Calculated properties

beta-FeB in Pnma, (001) surface, 7.9 Å film by MACE-MPA-0 (machine-learned potential) → surface energy per unit area 2.8 J m-2
WSSe in P-3m1, isolated sheet, 1-layer by PET-OMat-S+D3(BJ) (machine-learned potential) → energy of cleavage 0.5 J m-2
Sc2AlN3 in P-3m1 by DFT-PBEsol → mean atomic volume 10 Å^3/atom
(100) ZrTa2 surface in I4/mmm, 8.4 Å thick by DFT (LDA) (remark: doubtful: it includes the strain energy of another functional's geometry) → surface energy per unit area 2.4 J m-2
Zn2SeTe in P3m1 by PW91 → elastic constant C13 27.16 GPa, elastic constant C33 87.40 GPa, elastic constant C44 16.03 GPa
Ge2BiSbTe5 in R3m, Hf incorporated on the Bi sublattice, 1 of 4 replaced by SevenNet-0 (machine-learned potential) (remark: doubtful: it includes the strain energy of another functional's geometry) → substitution energy -1.0 eV
CaCu2O3 in Pmmn, Al substituting for Cu, 1 in 8 by DFT-PBE → a 4.347 Å, b lattice parameter 9.909 Å, cell length c 3.657 Å, average bond length at the dopant site (4 nearest neighbors) 1.818 Å, relative change in volume per atom 2.210 %
(10-10) GaF3 surface in R-3c, 4.3 Å thick by DFT-PBEsol → electron affinity χ 5.7 eV
Pt3PdSi4 in Pm, neutral H interstitial, supercell size: 32 atoms by DFT-PBEsol → maximum atomic displacement in the host lattice 0.172 Å
YInAlGaO6 in R3 by SevenNet-l3i5+D3(BJ) (machine-learned potential) → ΔE_mix vs. R3 YInGa2O6 and R3 YInAl2O6 -0.619 meV per atom
HfWO4 in Cmmm by DFT-PBEsol → density of states N(E) averaged over approximately E_F ± 0.2 eV 0.713 states/eV per atom, G_Hill 80.61 GPa, VRH Young's modulus 218.7 GPa, Poisson's ratio from the Hill-averaged bulk and shear moduli 0.356, isotropic aggregate V_P 6.018 km/s, polycrystalline shear wave velocity 2.843 km/s
NaHS in P21/m by r2SCAN+D4 (remark: doubtful: it includes the strain energy of another functional's geometry) → formation enthalpy -0.9 eV/atom; vs measured: NaHS (R-3m): formation enthalpy = -56.5 kcal/mol (298 K)